With HSE06+D3(BJ), we obtain for monoclinic ReMo₄S₉Te in Cm (-2.4% biaxial strain in the (001) plane) a computed Eg of 0.00 eV.